At the ωB97M-V/C-PCM//B3LYP-D4 level, the aqueous reaction Si(CH3)3(OSi(OH)3) + H2SO4 → Si(CH3)3(OS(O)2(OH)) + Si(OH)4 (undissociated molecules at 1 mol/L in pure water, no explicit solvent) (remark: checked against only a few measurements) shows a reaction Gibbs energy ΔrG at 25 °C of -2.8 kJ mol⁻¹. According to RPBE, hcp-Ru STGB (101̄2)[12̄10] with W solute (one solute atom per 0.69 nm²) (remark: the same calculation in r2SCAN missed its lab check) has a lowest segregation energy, referenced to a substitutional site in bulk Ru (negative values favour segregation) of -0.17 eV.